CsCl-type NiAl bicrystal with Mn-for-Al substitution at its Σ5 (210)[001] symmetric tilt boundary, 1.36 solute atoms per nm²
functional: PBEsol
remark: not checked against measurements
minimum E_seg with respect to an equivalent bulk NiAl site (negative if bound): -0.26 eV